DFT results

| Formula | Space group | System | Method | Remark | Surface energy γ [J m-2] |
|---|---|---|---|---|---|
| ScPd₇As₂ | No. 139 | (100) surface, 6.0 Å film | HISS | doubtful: it includes the strain energy of another functional's geometry | 1.19 |
| Sc3RuAg2 | P4/mmm | (110) surface, 6.9 Å film | PET-OMAD-S (machine-learned potential) | - | 1.41 |
| Ru₂PtAg | No. 160 | (112̄0) surface, 5.4 Å film | BEEF-vdW | doubtful: it includes the strain energy of another functional's geometry | 2.03 |
| Ta₂W | No. 63 | (001) surface, 9.2 Å film | r²SCAN+SOC | doubtful: it includes the strain energy of another functional's geometry | 2.86 |
| VRh₂Pt | No. 40 | (100) surface, 6.5 Å film | r²SCAN+SOC | doubtful: it includes the strain energy of another functional's geometry | 2.31 |
| BeTlCl₃ | No. 12 | (001) surface, 10.5 Å film | DFT-LDA | doubtful: it includes the strain energy of another functional's geometry | 0.12 |
| VNbO₄ | No. 60 | (010) surface, 17.2 Å film | r²SCAN | doubtful: the cells may differ in a second way, such as a distortion that only some of them made, so their differences needn't come from the stated change | 1.69 |
| LaScPd₂Ga₂ | No. 164 | (101̄0) surface, 3.8 Å film | r²SCAN | - | 1.53 |
| Fe5Co4Ge | C2/m | (100) surface, 17.2 Å film | PET-OMat-S (machine-learned potential) | - | 2.74 |
| RuIn₃ | No. 136 | (100) surface, 17.5 Å film | r²SCAN+rVV10 | doubtful: it includes the strain energy of another functional's geometry | 1.73 |
| YIrBi | No. 189 | (101̄0) surface, 19.7 Å film | GGA-PBEsol | - | 1.12 |
| Ag₂Cu₇ | No. 12 | (100) surface, 10.4 Å film | EAM (force field) | - | 1.21 |
| HfTiNiSi₃ | No. 38 | (010) surface, 3.7 Å film | mBEEF | doubtful: it includes the strain energy of another functional's geometry | 1.53 |
| tungsten dioxide (WO₂) | No. 225 | (110) surface, 8.6 Å film | r²SCAN+rVV10 | doubtful: it includes the strain energy of another functional's geometry | 1.64 |
| BiIn₃S₆ | No. 11 | (010) surface, 3.9 Å film | PET-OMat-S+D3(BJ) (machine-learned potential) | - | 0.42 |
| CaWO4 | I41/amd | (100) surface, 3.7 Å film | HSE | - | 0.40 |
| CoNi₂Cu | No. 166 | (112̄0) surface, 7.4 Å film | EAM (force field) | - | 2.01 |
| LaPdGe₂Si | No. 107 | (100) surface, 11.1 Å film | PET-OMAD-S (machine-learned potential) | - | 0.78 |
| Co₃Cu | No. 123 | (110) surface, 3.5 Å film | HSE | doubtful: it includes the strain energy of another functional's geometry | 1.72 |
| RaAgPoF | No. 129 | (100) surface, 7.0 Å film | PET-MAD-S 1.6 (machine-learned potential) | - | 0.51 |
| MgAgInSe₃ | No. 8 | (010) surface, 4.2 Å film | r²SCAN | - | 0.34 |
| BaRu₂O₆ | No. 55 | (100) surface, 9.0 Å film | SCAN+rVV10 | doubtful: it includes the strain energy of another functional's geometry | 1.04 |
| LaPtAs | No. 109 | (110) surface, 4.5 Å film | TM | doubtful: it includes the strain energy of another functional's geometry | 1.20 |
| TaIr | P4/mmm | (110) surface, 10.1 Å film | DFT-LDA | - | 3.73 |